{"compound": "gallium zinc oxide (amorphous, 1 Ga per 5 Zn)", "system": "Zn atom (bonded to 4 O; 3.51 Å from the defect) at interstitial H (charge -1; as a hydroxyl; nearest metals Zn at 2.3 Å, Zn at 2.3 Å, Ga at 2.4 Å, Zn at 2.4 Å and Zn at 2.6 Å)", "method": "HSE06 on r2SCAN geometries", "remark": "such values missed their lab check; a learned potential made the glass; it may ionize in a larger cell; metals trap two of the electrons, and in HSE06 such forms are almost never as stable as charge +1", "⁶⁷Zn quadrupolar coupling constant C_Q [MHz]": 16.4}
{"compound": "indium zinc oxide (amorphous, 1 In per 3 Zn)", "system": "Zn atom (bonded to 4 O at 1.95 to 1.99 Å), defect-free, melt-quenched sample 6", "method": "LAK on r2SCAN geometries", "remark": "such values missed their lab check; a learned potential made the glass; the sign means little, as η is near 1", "⁶⁷Zn quadrupolar coupling constant C_Q [MHz]": 12.1}
{"compound": "gallium zinc oxide (amorphous, 1 Ga per 1 Zn)", "system": "Zn atom (bonded to 4 O at 1.88 to 2.07 Å), defect-free, melt-quenched sample 8", "method": "LAK on r2SCAN geometries", "remark": "such values missed their lab check; a learned potential made the glass", "⁶⁷Zn quadrupolar coupling constant C_Q [MHz]": 25.6}
{"compound": "gallium zinc oxide (amorphous, 1 Ga per 2 Zn)", "system": "Zn atom (bonded to 4 O; 2.56 Å from the defect) at an O vacancy (charge +2; the missing O was bonded to 1 Ga and 2 Zn; nearest metals Zn at 2.3 Å, Zn at 2.6 Å, Ga at 2.9 Å, Zn at 3.1 Å and Zn at 3.1 Å)", "method": "HSE06 on r2SCAN geometries", "remark": "such values missed their lab check; a learned potential made the glass", "⁶⁷Zn quadrupolar coupling constant C_Q [MHz]": 17.7}
{"compound": "indium zinc oxide (amorphous, 1 In per 5 Zn)", "system": "Zn atom (bonded to 4 O; 3.72 Å from the defect) at an O vacancy (charge 0; the missing O was bonded to 1 In and 3 Zn; nearest metals Zn at 1.7 Å, In at 1.8 Å, Zn at 2.1 Å, Zn at 2.2 Å and Zn at 3.2 Å)", "method": "LAK on r2SCAN geometries", "remark": "such values missed their lab check; a learned potential made the glass; includes a lasting rearrangement of the glass", "⁶⁷Zn quadrupolar coupling constant C_Q [MHz]": 21.1}
{"compound": "amorphous multicomponent oxide with In, Ga and Zn cations in a mole ratio of 2:1:3", "system": "Zn atom (bonded to 3 O; to 4 O without the defect; 2.73 Å from the defect) at interstitial H (charge -1; as a hydroxyl; nearest metals Zn at 2.5 Å, In at 2.7 Å, Zn at 2.7 Å, Zn at 2.8 Å and In at 3.1 Å)", "method": "LAK on r2SCAN geometries", "remark": "such values missed their lab check; a learned potential made the glass; metals trap two of the electrons, and in HSE06 such forms are almost never as stable as charge +1; includes a lasting rearrangement of the glass", "⁶⁷Zn quadrupolar coupling constant C_Q [MHz]": 51.2}
{"compound": "amorphous Ga-Zn oxide (Ga:Zn = 2:1)", "system": "Zn atom (bonded to 4 O at 1.85 to 2.06 Å), defect-free, quenched sample 3", "method": "r2SCAN with semicore states", "remark": "such values missed their lab check; a learned potential made the glass", "⁶⁷Zn quadrupolar coupling constant C_Q [MHz]": -32.1}
{"compound": "amorphous In-Zn oxide (In:Zn = 1:2)", "system": "Zn atom (bonded to 5 O; 3.59 Å from the defect) at an O vacancy with one H 4.2 Å away (charge -1; as H on metal; the missing O was bonded to 2 In and 2 Zn; the metals nearest to the vacant site are In at 1.6 Å, Zn at 2.0 Å, Zn at 2.5 Å, In at 3.1 Å and Zn at 3.3 Å)", "method": "HSE06 on r2SCAN geometries", "remark": "such values missed their lab check; a learned potential made the glass; it may ionize in a larger cell; metals trap two of the electrons, and in HSE06 such forms are almost never as stable as charge +1", "⁶⁷Zn quadrupolar coupling constant C_Q [MHz]": -17.4}
{"compound": "amorphous multicomponent oxide with In, Ga and Zn cations in a mole ratio of 3:1:2", "system": "Zn atom (bonded to 5 O and 1 H; to 5 O without the defect; 1.81 Å from the defect) at an O vacancy with one H 2.3 Å away (charge -1; as H on metal; the missing O was bonded to 3 In and 1 Ga; the metals nearest to the vacant site are Ga at 1.8 Å, In at 2.1 Å, In at 2.3 Å, In at 2.7 Å and Zn at 3.0 Å)", "method": "r2SCAN", "remark": "such values missed their lab check; a learned potential made the glass; the structure isn't a minimum in HSE06; it may ionize in a larger cell; metals trap two of the electrons, and in HSE06 such forms are almost never as stable as charge +1", "⁶⁷Zn quadrupolar coupling constant C_Q [MHz]": -15.9, "electric field gradient asymmetry parameter": 0.14}
{"compound": "amorphous multicomponent oxide with In, Ga and Zn cations in a mole ratio of 1:1:4", "system": "Zn atom (bonded to 4 O; 3.68 Å from the defect) (the lower in coupling of 2 such) at interstitial H (charge +1; as a hydroxyl; nearest metals Zn at 2.4 Å, Zn at 2.5 Å, Zn at 2.5 Å, Zn at 2.7 Å and In at 3.2 Å)", "method": "LAK on r2SCAN geometries", "remark": "such values missed their lab check; a learned potential made the glass; the sign means little, as η is near 1", "⁶⁷Zn quadrupolar coupling constant C_Q [MHz]": 14.7}
{"compound": "amorphous multicomponent oxide with In, Ga and Zn cations in a mole ratio of 1:3:6", "system": "Zn atom (bonded to 4 O; 3.88 Å from the defect) at interstitial H (charge -1; as a hydroxyl; nearest metals Ga at 2.3 Å, Zn at 2.3 Å, Zn at 2.6 Å, Zn at 2.7 Å and Zn at 2.8 Å)", "method": "LAK on r2SCAN geometries", "remark": "such values missed their lab check; a learned potential made the glass; metals trap two of the electrons, and in HSE06 such forms are almost never as stable as charge +1; the sign means little, as η is near 1", "⁶⁷Zn quadrupolar coupling constant C_Q [MHz]": 21.2}
{"compound": "indium zinc oxide (amorphous, 2 In per 1 Zn)", "system": "Zn atom (bonded to 3 O; to 4 O without the defect; 2.73 Å from the defect) at an O vacancy holding one H (charge +1; as H on metal; the missing O was bonded to 3 In and 1 Zn; nearest metals In at 2.3 Å, In at 2.4 Å, In at 2.4 Å, Zn at 2.7 Å and In at 2.9 Å)", "method": "HSE06 on r2SCAN geometries", "remark": "such values missed their lab check; a learned potential made the glass; the structure isn't a minimum in HSE06; includes a lasting rearrangement of the glass", "⁶⁷Zn quadrupolar coupling constant C_Q [MHz]": 54.5}
{"compound": "amorphous multicomponent oxide with In, Ga and Zn cations in a mole ratio of 1:2:1", "system": "Zn atom (bonded to 5 O; to 4 O without the defect; 3.23 Å from the defect) at an O vacancy (charge 0; the missing O was bonded to 1 In, 1 Ga and 1 Zn; nearest metals In at 1.3 Å, Ga at 1.7 Å, Zn at 3.2 Å, In at 3.4 Å and Zn at 3.5 Å)", "method": "r2SCAN", "remark": "such values missed their lab check; a learned potential made the glass; includes a lasting rearrangement of the glass", "⁶⁷Zn quadrupolar coupling constant C_Q [MHz]": 25.4, "electric field gradient asymmetry parameter": 0.55}
{"compound": "indium zinc oxide (amorphous, 1 In per 1 Zn)", "system": "Zn atom (bonded to 4 O; 3.94 Å from the defect) at an O vacancy holding one H (charge +1; as H on metal; the missing O was bonded to 1 In and 3 Zn; nearest metals In at 1.8 Å, Zn at 2.1 Å, Zn at 2.3 Å, Zn at 3.1 Å and Zn at 3.3 Å)", "method": "HSE06 on r2SCAN geometries", "remark": "such values missed their lab check; a learned potential made the glass; includes a lasting rearrangement of the glass; the sign means little, as η is near 1", "⁶⁷Zn quadrupolar coupling constant C_Q [MHz]": 17.2}
{"compound": "amorphous multicomponent oxide with In, Ga and Zn cations in a mole ratio of 5:1:3", "system": "Zn atom (neighbours O at 1.97, 2.04, 2.07 and 2.16 Å; H at 1.73 Å; nearest metal In at 2.99 Å; 1.52 Å from the defect) at an O vacancy holding one H (charge -1; as H on metal; the missing O was bonded to 1 In, 1 Ga and 1 Zn; nearest metals Zn at 1.5 Å, In at 2.1 Å, Ga at 2.5 Å, Zn at 3.3 Å and Zn at 3.4 Å)", "method": "r2SCAN", "remark": "such values missed their lab check; a learned potential made the glass; it may ionize in a larger cell; metals trap two of the electrons, and in HSE06 such forms are almost never as stable as charge +1", "⁶⁷Zn quadrupolar coupling constant C_Q [MHz]": 15.7, "electric field gradient asymmetry parameter": 0.37}
{"compound": "indium zinc oxide (amorphous, 5 In per 1 Zn)", "system": "Zn atom (neighbours O at 1.95, 1.97, 2.01 and 2.02 Å; nearest metal Zn at 3.01 Å; 2.14 Å from the defect) at an O vacancy (charge +2; the missing O was bonded to 1 In and 2 Zn; nearest metals Zn at 2.0 Å, Zn at 2.1 Å, In at 2.3 Å, Zn at 3.2 Å and In at 3.6 Å)", "method": "r2SCAN", "remark": "such values missed their lab check; a learned potential made the glass", "⁶⁷Zn quadrupolar coupling constant C_Q [MHz]": 33.4, "electric field gradient asymmetry parameter": 0.45}
{"compound": "amorphous In-Ga-Zn oxide (In:Ga:Zn = 1:1:2)", "system": "Zn atom (bonded to 4 O; 3.79 Å from the defect) at an O vacancy (charge +2; the missing O was bonded to 2 In and 2 Zn; nearest metals Zn at 2.3 Å, In at 2.3 Å, In at 2.4 Å, Zn at 2.9 Å and Zn at 3.2 Å)", "method": "LAK on r2SCAN geometries", "remark": "such values missed their lab check; a learned potential made the glass; includes a lasting rearrangement of the glass", "⁶⁷Zn quadrupolar coupling constant C_Q [MHz]": -27.4}
{"compound": "amorphous Ga-Zn oxide (Ga:Zn = 5:1)", "system": "Zn atom (bonded to 4 O; to 5 O without the defect; 2.92 Å from the defect) at interstitial H (charge +1; as a hydroxyl; nearest metals Ga at 2.3 Å, Ga at 2.8 Å, Ga at 2.9 Å, Zn at 2.9 Å and Ga at 3.1 Å)", "method": "HSE06 on r2SCAN geometries", "remark": "such values missed their lab check; a learned potential made the glass", "⁶⁷Zn quadrupolar coupling constant C_Q [MHz]": 26.8}
{"compound": "amorphous multicomponent oxide with In, Ga and Zn cations in a mole ratio of 2:1:2", "system": "Zn atom (bonded to 4 O; 3.02 Å from the defect) at interstitial H (charge -1; as H on metal; nearest metals Ga at 1.7 Å, In at 1.8 Å, Zn at 3.0 Å, In at 3.0 Å and Zn at 3.1 Å)", "method": "LAK on r2SCAN geometries", "remark": "such values missed their lab check; a learned potential made the glass; usually not the lowest form at this charge; includes a lasting rearrangement of the glass", "⁶⁷Zn quadrupolar coupling constant C_Q [MHz]": 15.4}
{"compound": "amorphous multicomponent oxide with In, Ga and Zn cations in a mole ratio of 1:4:1", "system": "Zn atom (bonded to 4 O; 2.56 Å from the defect) at an O vacancy holding two H (charge +2; as one H on metal and a hydroxyl; the missing O was bonded to 2 Ga and 1 Zn; nearest metals Ga at 1.8 Å, Ga at 1.9 Å, Zn at 2.6 Å, Ga at 2.9 Å and Ga at 3.7 Å)", "method": "HSE06 on r2SCAN geometries", "remark": "such values missed their lab check; a learned potential made the glass", "⁶⁷Zn quadrupolar coupling constant C_Q [MHz]": 26.6}